First-principles data

We ran r2SCAN with HSE06 band edges on nitrogen substituting for oxygen in hexagonal BaSnSi3O9 [P-6c2] (site 6k at 0.42 0.28 0.25, in the growth that favours it most) (remark: further charges may be stable) and found that its formation energy with Fermi level at valence band top (charge 0) is 3.07 eV and its formation energy with Fermi level at valence band top (charge -1) is 5.74 eV.
We ran r2SCAN+rVV10 with HSE06 band edges on Cd vacancy in CdGaSbSe [R3m] (in the growth that favours it most) (remark: further charges may be stable) and found that its formation energy with Fermi level in mid gap is 1.18 eV.